DFT results

formula & space group & system & functional & remark & result \\
\hline
SrCa(O2)2 & C2 & holes & r2SCAN with spin–orbit coupling & - & absolute Seebeck coefficient S(T = 600 K) at doping level N = 1e+18 cm⁻³ 743 uV/K; absolute Seebeck coefficient S(T = 600 K) at doping level N = 1e+19 cm⁻³ 546 uV/K; absolute Seebeck coefficient S(T = 600 K) at doping level N = 1e+20 cm⁻³ 352 uV/K; absolute Seebeck coefficient S(T = 600 K) at doping level N = 1e+21 cm⁻³ 188 uV/K \\
CdSe2O5 & C2/c & holes & r2SCAN with spin–orbit coupling & - & absolute Seebeck coefficient S(T = 600 K) at doping level N = 1e+18 cm⁻³ 777 uV/K; absolute Seebeck coefficient S(T = 600 K) at doping level N = 1e+19 cm⁻³ 578 uV/K; absolute Seebeck coefficient S(T = 600 K) at doping level N = 1e+20 cm⁻³ 380 uV/K; absolute Seebeck coefficient S(T = 600 K) at doping level N = 1e+21 cm⁻³ 186 uV/K \\
YF$_3$ (yttrium trifluoride) & P6$_3$/m & free holes & HSE06 with spin–orbit coupling & - & absolute Seebeck coefficient S(T = 600 K) at doping level N = 1e+18 cm⁻³ 807 uV/K; absolute Seebeck coefficient S(T = 600 K) at doping level N = 1e+19 cm⁻³ 609 uV/K; absolute Seebeck coefficient S(T = 600 K) at doping level N = 1e+20 cm⁻³ 411 uV/K; absolute Seebeck coefficient S(T = 600 K) at doping level N = 1e+21 cm⁻³ 221 uV/K \\
mercury cadmium sulfide (HgCdS$_2$) & Pmn2$_1$ & free holes & HSE06 with spin–orbit coupling & - & absolute Seebeck coefficient S(T = 600 K) at doping level N = 1e+18 cm⁻³ 642 uV/K; absolute Seebeck coefficient S(T = 600 K) at doping level N = 1e+19 cm⁻³ 445 uV/K; absolute Seebeck coefficient S(T = 600 K) at doping level N = 1e+20 cm⁻³ 258 uV/K; absolute Seebeck coefficient S(T = 600 K) at doping level N = 1e+21 cm⁻³ 107 uV/K \\
C$_{18}$H$_{26}$K$_2$N$_2$O$_4$S$_4$ & P$\bar{1}$ & n-type conduction & r2SCAN with spin–orbit coupling & - & absolute Seebeck coefficient S(T = 600 K) at doping level N = 1e+18 cm⁻³ -730 uV/K; absolute Seebeck coefficient S(T = 600 K) at doping level N = 1e+19 cm⁻³ -532 uV/K; absolute Seebeck coefficient S(T = 600 K) at doping level N = 1e+20 cm⁻³ -333 uV/K; absolute Seebeck coefficient S(T = 600 K) at doping level N = 1e+21 cm⁻³ -130 uV/K \\
intermetallic Zr$_2$Ni$_2$GaBi & I$\bar{4}$2d & free holes & r2SCAN with spin–orbit coupling & The undoped crystal's own electrons and holes change the coefficient by 10 μV/K or more up to 10¹⁹ per cm³ at 600 K and up to 10²⁰ at 900 K, and the second set's often at heavier doping and lower temperature too. Those values, of which some even have their sign reversed, hang on the gap, and on giving electrons and holes the same relaxation time. HSE06 gives these bands a gap of 0.60 eV & absolute Seebeck coefficient S(T = 600 K) at doping level N = 1e+18 cm⁻³ 244 uV/K; absolute Seebeck coefficient S(T = 600 K) at doping level N = 1e+19 cm⁻³ 521 uV/K; absolute Seebeck coefficient S(T = 600 K) at doping level N = 1e+20 cm⁻³ 335 uV/K; absolute Seebeck coefficient S(T = 600 K) at doping level N = 1e+21 cm⁻³ 148 uV/K \\
low-temperature monoclinic sodium dodecahydrododecaborate & - & free holes & r2SCAN with spin–orbit coupling & The holes are so heavy that they may hop rather than move in bands, which the calculation assumes & absolute Seebeck coefficient S(T = 600 K) at doping level N = 1e+18 cm⁻³ 852 uV/K; absolute Seebeck coefficient S(T = 600 K) at doping level N = 1e+19 cm⁻³ 653 uV/K; absolute Seebeck coefficient S(T = 600 K) at doping level N = 1e+20 cm⁻³ 455 uV/K; absolute Seebeck coefficient S(T = 600 K) at doping level N = 1e+21 cm⁻³ 256 uV/K \\
cesium lanthanum zinc telluride (CsLaZnTe$_3$) & Cmcm & free holes & r2SCAN with spin–orbit coupling & - & absolute Seebeck coefficient S(T = 600 K) at doping level N = 1e+18 cm⁻³ 604 uV/K; absolute Seebeck coefficient S(T = 600 K) at doping level N = 1e+19 cm⁻³ 407 uV/K; absolute Seebeck coefficient S(T = 600 K) at doping level N = 1e+20 cm⁻³ 221 uV/K; absolute Seebeck coefficient S(T = 600 K) at doping level N = 1e+21 cm⁻³ 76 uV/K \\
Rb$_2$O$_2$H$_2$SeCl$_4$ & Cmc2$_1$ & n-type conduction & HSE06 with spin–orbit coupling & - & absolute Seebeck coefficient S(T = 600 K) at doping level N = 1e+18 cm⁻³ -706 uV/K; absolute Seebeck coefficient S(T = 600 K) at doping level N = 1e+19 cm⁻³ -507 uV/K; absolute Seebeck coefficient S(T = 600 K) at doping level N = 1e+20 cm⁻³ -310 uV/K; absolute Seebeck coefficient S(T = 600 K) at doping level N = 1e+21 cm⁻³ -120 uV/K \\
KAuSe2 & P4/mbm & electrons & HSE06 with spin–orbit coupling & - & absolute Seebeck coefficient S(T = 600 K) at doping level N = 1e+18 cm⁻³ -738 uV/K; absolute Seebeck coefficient S(T = 600 K) at doping level N = 1e+19 cm⁻³ -540 uV/K; absolute Seebeck coefficient S(T = 600 K) at doping level N = 1e+20 cm⁻³ -344 uV/K; absolute Seebeck coefficient S(T = 600 K) at doping level N = 1e+21 cm⁻³ -158 uV/K \\
strontium bismuth copper selenide (SrBiCuSe$_3$) & P2$_1$/m & free holes & HSE06 with spin–orbit coupling & - & absolute Seebeck coefficient S(T = 600 K) at doping level N = 1e+18 cm⁻³ 657 uV/K; absolute Seebeck coefficient S(T = 600 K) at doping level N = 1e+19 cm⁻³ 461 uV/K; absolute Seebeck coefficient S(T = 600 K) at doping level N = 1e+20 cm⁻³ 260 uV/K; absolute Seebeck coefficient S(T = 600 K) at doping level N = 1e+21 cm⁻³ 52 uV/K \\
silver zinc fluoride (AgZn$_2$F$_5$) & Cmcm & n-type conduction & HSE06 with spin–orbit coupling & - & absolute Seebeck coefficient S(T = 600 K) at doping level N = 1e+18 cm⁻³ -488 uV/K; absolute Seebeck coefficient S(T = 600 K) at doping level N = 1e+19 cm⁻³ -292 uV/K; absolute Seebeck coefficient S(T = 600 K) at doping level N = 1e+20 cm⁻³ -119 uV/K \\
Sb(SeO3)F & P21/m & holes & r2SCAN with spin–orbit coupling & - & absolute Seebeck coefficient S(T = 600 K) at doping level N = 1e+18 cm⁻³ 760 uV/K; absolute Seebeck coefficient S(T = 600 K) at doping level N = 1e+19 cm⁻³ 561 uV/K; absolute Seebeck coefficient S(T = 600 K) at doping level N = 1e+20 cm⁻³ 365 uV/K; absolute Seebeck coefficient S(T = 600 K) at doping level N = 1e+21 cm⁻³ 182 uV/K \\
K$_3$SbS$_4$ (potassium tetrathioantimonate) & Cmc2$_1$ & n-type conduction & r2SCAN with spin–orbit coupling & - & absolute Seebeck coefficient S(T = 600 K) at doping level N = 1e+18 cm⁻³ -650 uV/K; absolute Seebeck coefficient S(T = 600 K) at doping level N = 1e+19 cm⁻³ -452 uV/K; absolute Seebeck coefficient S(T = 600 K) at doping level N = 1e+20 cm⁻³ -259 uV/K; absolute Seebeck coefficient S(T = 600 K) at doping level N = 1e+21 cm⁻³ -88 uV/K \\
Na2BO2(OH) & Pnma & electrons & r2SCAN with spin–orbit coupling & - & absolute Seebeck coefficient S(T = 600 K) at doping level N = 1e+18 cm⁻³ -500 uV/K; absolute Seebeck coefficient S(T = 600 K) at doping level N = 1e+19 cm⁻³ -304 uV/K; absolute Seebeck coefficient S(T = 600 K) at doping level N = 1e+20 cm⁻³ -129 uV/K \\
gamma-molybdenum monocarbide & - & free holes & r2SCAN with spin–orbit coupling & The undoped crystal's own electrons and holes change the coefficient by 10 μV/K or more up to 10²¹ per cm³ at 300 K, up to 10²¹ at 600 K and up to 10²¹ at 900 K, and the second set's often at heavier doping and lower temperature too. Those values hang on the overlap, and on giving electrons and holes the same relaxation time. r2SCAN can close a real gap. HSE06 gives these bands no gap & absolute Seebeck coefficient S(T = 600 K) at doping level N = 1e+18 cm⁻³ 11 uV/K; absolute Seebeck coefficient S(T = 600 K) at doping level N = 1e+19 cm⁻³ 11 uV/K; absolute Seebeck coefficient S(T = 600 K) at doping level N = 1e+20 cm⁻³ 11 uV/K; absolute Seebeck coefficient S(T = 600 K) at doping level N = 1e+21 cm⁻³ 12 uV/K \\
Sr$_6$TeSe$_5$ & C2/m & n-type conduction & r2SCAN with spin–orbit coupling & - & absolute Seebeck coefficient S(T = 600 K) at doping level N = 1e+18 cm⁻³ -579 uV/K; absolute Seebeck coefficient S(T = 600 K) at doping level N = 1e+19 cm⁻³ -382 uV/K; absolute Seebeck coefficient S(T = 600 K) at doping level N = 1e+20 cm⁻³ -193 uV/K; absolute Seebeck coefficient S(T = 600 K) at doping level N = 1e+21 cm⁻³ -54 uV/K \\
ZnSr$_2$Te$_2$F$_2$ & P$\bar{4}$m2 & n-type conduction & r2SCAN with spin–orbit coupling & - & absolute Seebeck coefficient S(T = 600 K) at doping level N = 1e+18 cm⁻³ -443 uV/K; absolute Seebeck coefficient S(T = 600 K) at doping level N = 1e+19 cm⁻³ -254 uV/K; absolute Seebeck coefficient S(T = 600 K) at doping level N = 1e+20 cm⁻³ -131 uV/K; absolute Seebeck coefficient S(T = 600 K) at doping level N = 1e+21 cm⁻³ -114 uV/K \\
La3WN5 & I4/mcm & electrons & HSE06 with spin–orbit coupling & - & absolute Seebeck coefficient S(T = 600 K) at doping level N = 1e+18 cm⁻³ -723 uV/K; absolute Seebeck coefficient S(T = 600 K) at doping level N = 1e+19 cm⁻³ -524 uV/K; absolute Seebeck coefficient S(T = 600 K) at doping level N = 1e+20 cm⁻³ -328 uV/K; absolute Seebeck coefficient S(T = 600 K) at doping level N = 1e+21 cm⁻³ -140 uV/K \\
CaScO$_4$B & Pnma & free holes & r2SCAN with spin–orbit coupling & - & absolute Seebeck coefficient S(T = 600 K) at doping level N = 1e+18 cm⁻³ 731 uV/K; absolute Seebeck coefficient S(T = 600 K) at doping level N = 1e+19 cm⁻³ 533 uV/K; absolute Seebeck coefficient S(T = 600 K) at doping level N = 1e+20 cm⁻³ 336 uV/K; absolute Seebeck coefficient S(T = 600 K) at doping level N = 1e+21 cm⁻³ 148 uV/K \\
scandium tungsten oxide (Sc$_2$WO$_6$) & P321 & free holes & r2SCAN with spin–orbit coupling & The holes are so heavy that they may hop rather than move in bands, which the calculation assumes & absolute Seebeck coefficient S(T = 600 K) at doping level N = 1e+18 cm⁻³ 825 uV/K; absolute Seebeck coefficient S(T = 600 K) at doping level N = 1e+19 cm⁻³ 627 uV/K; absolute Seebeck coefficient S(T = 600 K) at doping level N = 1e+20 cm⁻³ 428 uV/K; absolute Seebeck coefficient S(T = 600 K) at doping level N = 1e+21 cm⁻³ 231 uV/K \\
Ga$_3$Pb$_3$Ge$_2$SbO$_{14}$ & P321 & n-type conduction & HSE06 with spin–orbit coupling & - & absolute Seebeck coefficient S(T = 600 K) at doping level N = 1e+18 cm⁻³ -507 uV/K; absolute Seebeck coefficient S(T = 600 K) at doping level N = 1e+19 cm⁻³ -311 uV/K; absolute Seebeck coefficient S(T = 600 K) at doping level N = 1e+20 cm⁻³ -134 uV/K \\
Ba$_2$Se$_3$S & P1 & n-type conduction & HSE06 with spin–orbit coupling & - & absolute Seebeck coefficient S(T = 600 K) at doping level N = 1e+18 cm⁻³ -657 uV/K; absolute Seebeck coefficient S(T = 600 K) at doping level N = 1e+19 cm⁻³ -458 uV/K; absolute Seebeck coefficient S(T = 600 K) at doping level N = 1e+20 cm⁻³ -260 uV/K; absolute Seebeck coefficient S(T = 600 K) at doping level N = 1e+21 cm⁻³ -64 uV/K \\
magnesium indium gallium selenide (MgInGaSe$_4$) & I$\bar{4}$ & n-type conduction & HSE06 with spin–orbit coupling & - & absolute Seebeck coefficient S(T = 600 K) at doping level N = 1e+18 cm⁻³ -384 uV/K; absolute Seebeck coefficient S(T = 600 K) at doping level N = 1e+19 cm⁻³ -196 uV/K; absolute Seebeck coefficient S(T = 600 K) at doping level N = 1e+20 cm⁻³ -64 uV/K \\